Calculated properties

Bi8S3 (space group R-3m), (01-15) surface
functional: DFT (r2SCAN)
γ_surf: 0.33 J/m²